- tetragonal Pd5Pt4Ag intermetallic (P4/mmm, No. 123): r2SCAN cell volume per atom 15.3 Å^3/atom
- YNi9Zn2 (R-3m): r2SCAN nearest-neighbour Ni–Ni distance 2.32 Å, distance between the nearest nickel and zinc atoms 2.71 Å, distance between the nearest yttrium and nickel atoms 2.75 Å
- orthorhombic strontium palladium gold germanide SrPdAu2Ge (Imm2, No. 44): HSE06 calculated E_g 0.00 eV
- tetragonal NiCuGa4 intermetallic (I4/mcm, No. 140): r2SCAN average interband ε₂ between 800 and 2500 nm 51